Q³ α-cristobalite SiO2(101) surface (4.9 SiOH nm⁻²), band of the O-H stretch of weakly hydrogen-bonded OH bonded to Si (one mode per cell) at the reacting site before the step O-HfCl3* + iPrOH → O-HfCl2(OiPr)* + HCl (earlier: HfCl4 binds at O-H and loses Cl as HCl), cell covering 1.6 square nanometres by rev-vdW-DF2 (remark: not checked against measurements) → infrared intensity I_⊥ (per cell, field perpendicular to the surface plane) 1.9 km/mol